Calculated properties

Formula, Symmetry, System, Method, Remark, Computed energy band gap [eV], measured
AuPd3, Pmm2, -, HSE06, -, 0.00, -
Cu3Ga2O6Sc, "P-3m1, #164", with the lattice vectors of ScCu3In2O6, GW (G0W0 from PBEsol), -, 1.30, -
CdPb2Se6Sn3, "C2/m, #12", with the lattice vectors of Pb2CdSn3S6, HSE06, -, 0.26, -
CdHfN2, "R-3m, #166", "(0001) biaxial strain, ε = +1.6%", HSE12, -, 3.13, -
cubic SRO, -, -, PBEsol, -, 0.00, "SrRuO3 (phase not stated): band gap = 0 eV (metallic, no gap)"
MoRh5W2, "Amm2, #38", -, HISS+SOC, -, 0.00, -
ordered Mg0.25Cd0.75Te, "I-42m, #121", -, HSEsol, -, 1.81, -
BaSn2Te4Tl2, "C2/m, #12", -, r2SCAN, -, 0.61, -
Ag4Cl2CuN, "Immm, #71", -, r2SCAN+SOC, doubtful: the gap is so narrow that the bands may be crossed or inverted, 0.11, -
barium metatantalate, "P-31m, #162", "(11-20) biaxial strain, ε = -1.5%", r2SCAN, -, 4.84, unstrained BaTa2O6 (orthorhombic): band gap = 4.1 eV
Zr3Au3Cu2, P-62m, -, HSEsol, -, 0.00, -
platinum, "Fm-3m, #225", "(110)-plane biaxial strain: +1%, cell clamped out of plane", r2SCAN+SOC, -, 0.00, "unstrained Pt (Fm-3m): band gap = 0 eV (a metal, no gap)"